Within PET-OMAD-S (machine-learned potential), GePbCSn in R3m, rhombohedral is found to have an E_f of 0.76 eV atom⁻¹.